{"compound": "Ag3Mg9Ca", "space_group": "C2/m", "method": "r²SCAN", "reflectance at a wavelength of 450 nm [%]": 73, "reflectance at a wavelength of 550 nm [%]": 76, "reflectance at a wavelength of 633 nm [%]": 78, "reflectance at a wavelength of 650 nm [%]": 79}
{"compound": "HfPm2Cs2Te6", "space_group": "C2/m", "method": "r²SCAN+rVV10", "volume per atom [Å³ per atom]": 41.2}
{"compound": "Sr5Ti4MoO15", "space_group": "Cmmm", "method": "r²SCAN+U", "avg. Bader charge (Sr) [e]": 1.63, "avg. Bader charge (Ti) [e]": 2.37, "avg. Bader charge (Mo) [e]": 2.35, "avg. Bader charge (O) [e]": -1.33}
{"compound": "scheelite-type NH4ReO4", "method": "r²SCAN+rVV10", "effective hole mass parallel to the ab plane [m₀]": 9.8, "m_h* along c [m₀]": 13}
{"compound": "Cd3Rh2Gd3", "space_group": "P-62m", "method": "r²SCAN", "volume per atom [Å³ per atom]": 22.9}
{"compound": "Re2O4Cl5", "space_group": "P1", "method": "r²SCAN+rVV10", "electron mass 14° off the [101] direction [m₀]": 7.5, "electron mass 22° off the [1−1−1] direction [m₀]": 17}
{"compound": "InPt2Ge", "space_group": "Pmmn", "method": "r²SCAN", "calculated band gap [eV]": 0.00}
{"compound": "WLaC2", "space_group": "Pnma", "method": "r²SCAN", "principal component of the electric field gradient at the lanthanum site [×10²¹ V/m²]": 10.6, "electric field gradient asymmetry η at the lanthanum nucleus": 0.61, "absolute value of eQV_zz/h at the lanthanum nucleus [MHz]": 52.9, "highest zero-field quadrupole resonance frequency of the La nuclei [MHz]": 10.9, "principal component of the electric field gradient at the tungsten site [×10²¹ V/m²]": -17.3, "electric field gradient asymmetry η at the tungsten nucleus": 0.46}
{"compound": "C16H17ClO2Sn", "space_group": "Cc", "method": "r²SCAN+rVV10", "hydrostatic pressure coefficient of the energy gap [meV/GPa]": -96.2, "calculated band-gap deformation potential dE_g/d ln V [eV]": 1.04, "calculated rate of change of the minimum vertical gap with the natural logarithm of volume [eV]": 1.06, "B [GPa]": 10.8}
{"compound": "Al2Fe4Mn2C", "space_group": "P4/mmm", "method": "r²SCAN", "avg. Bader charge (Mn) [e]": 0.38, "avg. Bader charge (Fe) [e]": -0.30, "avg. Bader charge (Al) [e]": 0.99, "avg. Bader charge (C) [e]": -1.54}
{"compound": "Hf3CeO8", "space_group": "P1", "method": "r²SCAN", "energy offset between the first and second valence bands [eV]": 0.10}
{"compound": "Zn2Rb2Cs4O5", "space_group": "Cm", "method": "HSE", "calculated minimum direct energy gap [eV]": 3.19, "calculated energy gap including spin-orbit interaction [eV]": 3.05}
{"compound": "LaIr2Ga9", "space_group": "P6/mmm", "method": "r²SCAN", "spontaneous magnetization [T]": 0.009, "spin polarization at E_F [%]": 19}
{"compound": "CrSrKF6", "space_group": "P-31c", "method": "r²SCAN+U shifted to the HSE06 gap", "ordinary refractive index at 589 nm": 1.44, "refractive index along the c axis at 589 nm": 1.41}
{"compound": "InZn2Au2Sr", "space_group": "P-3m1", "method": "r²SCAN", "stiffness matrix element C11 [GPa]": 137, "stiffness matrix element C12 [GPa]": 69.7, "stiffness matrix element C13 [GPa]": 41.4, "stiffness matrix element C33 [GPa]": 78.6, "stiffness matrix element C44 [GPa]": 24.2, "stiffness matrix element C14 [GPa]": 3.8}
{"compound": "W2AgCaO8", "space_group": "P-1", "method": "r²SCAN", "electron effective mass in a direction tilted 12 degrees from the c axis [m₀]": 1.3, "electron mass 9° off the [1−10] direction [m₀]": 10, "electron mass 24° off the [110] direction [m₀]": 16}
{"compound": "CrAg2Rb3F9", "space_group": "P-3m1", "method": "r²SCAN+U", "average Bader volume of Rb [Å^3]": 24.5, "average Bader volume of Ag [Å^3]": 16.0, "average Bader volume of Cr [Å^3]": 7.5, "average Bader volume of F [Å^3]": 14.3}
{"compound": "In2(N2H6)F8·2H2O", "space_group": "P-1", "method": "r²SCAN+rVV10", "hydrostatic pressure coefficient of the energy gap [meV/GPa]": 40.7, "calculated band-gap deformation potential dE_g/d ln V [eV]": -1.93, "calculated rate of change of the minimum vertical gap with the natural logarithm of volume [eV]": -2.24, "B [GPa]": 47.4}
{"compound": "AuTl3O6", "space_group": "P-1", "method": "r²SCAN", "oxygen 2p occupation number per atom": 4.9, "normalized first moment of the occupied O 2p projected density of states about E_F [eV]": -2.60}
{"compound": "Al11CuY", "space_group": "C2/m", "method": "r²SCAN", "minimum Cu–Al interatomic distance [angstrom]": 2.56, "distance between nearest aluminum atoms [angstrom]": 2.60, "minimum Y–Al interatomic distance [angstrom]": 3.24}
{"compound": "CdNaF4", "space_group": "P2_1/c", "method": "r²SCAN shifted to the HSE06 gap", "long-wavelength index of refraction": 2.16, "high-frequency relative permittivity": 4.68, "optical constant n at 589 nm": 2.15, "Δn (long-wavelength limit)": 0.236, "optical anisotropy Δn (589 nm)": 1.886, "absorption threshold for vertical transitions at α = 1 μm⁻¹ [eV]": 1.54}
{"compound": "PbAg4Cl6", "space_group": "Cm", "method": "r²SCAN+rVV10", "energy above the convex hull [meV per atom]": 67, "cohesive energy per atom [eV atom⁻¹]": 2.97, "density [g/cm^3]": 5.54, "SOC-corrected formation energy [eV atom⁻¹]": -0.790}
{"compound": "MnBaCs2Br6", "space_group": "Fm-3m", "method": "r²SCAN+U+rVV10 shifted to the HSE06 gap", "long-wavelength index of refraction": 1.76, "high-frequency relative permittivity": 3.09, "optical constant n at 589 nm": 1.79, "constringence": 32, "absorption threshold for vertical transitions at α = 1 μm⁻¹ [eV]": 5.08, "calculated blueshift of the absorption onset from the bandgap [eV]": 0.05}
{"compound": "LaPdAgSn2", "space_group": "P4/nmm", "method": "r²SCAN", "formation energy from the elements [eV atom⁻¹]": -0.70}
{"compound": "Cs2LiScBr6", "space_group": "R-3m", "method": "r²SCAN+rVV10", "cesium 5p occupation number per atom": 6.0, "occupied Cs 5p band center relative to the valence band maximum [eV]": -6.54, "scandium 3d occupation number per atom": 1.6, "bromine 4p occupation number per atom": 5.6, "occupied Br 4p band center relative to the valence band maximum [eV]": -1.35}
{"compound": "Al4Au3AgLa2", "space_group": "P-4m2", "method": "r²SCAN", "G [GPa]": 41.5, "Young's modulus E [GPa]": 109, "Poisson coefficient": 0.32, "density [g/cm^3]": 8.63, "B [GPa]": 99.5, "universal elastic anisotropy index": 0.38}
{"compound": "Ni2CaO4", "space_group": "P2/c", "method": "r²SCAN+U", "a-axis hole mass m_h,a [m₀]": 2.5, "m_h* (⊥ ab plane) [m₀]": 9.9, "hole mass along the b-axis [m₀]": 15}
{"compound": "In5ZnBa6", "space_group": "Cmmm", "method": "r²SCAN", "imaginary part of the dielectric constant due to interband transitions at 0.5 eV": 44, "imaginary part of the dielectric constant due to interband transitions at 0.75 eV": 27, "imaginary part of the dielectric constant due to interband transitions at 1 eV": 23, "imaginary part of the dielectric constant due to interband transitions at 1.25 eV": 18, "imaginary part of the dielectric constant due to interband transitions at 1.5 eV": 21, "imaginary part of the dielectric constant due to interband transitions at 2 eV": 16}
{"compound": "IrNi4Ti", "space_group": "F-43m", "method": "r²SCAN", "calculated band gap [eV]": 0.00}
{"compound": "Ba4Cu3SnO9", "space_group": "Pm-3n", "method": "r²SCAN", "magnitude of m_s(Cu) with SOC [Bohr magnetons]": 0.49}
{"compound": "Cu3NbO4", "space_group": "I-42m", "method": "r²SCAN", "real part of the dielectric function at 633 nm": 11, "imaginary dielectric function ε_2(633 nm)": 1.6}
{"compound": "RbEu(SeO4)2", "space_group": "C2/m", "method": "r²SCAN", "avg. Bader charge (Rb) [e]": 0.92, "avg. Bader charge (Eu) [e]": 2.24, "avg. Bader charge (Se) [e]": 3.00, "avg. Bader charge (O) [e]": -1.15}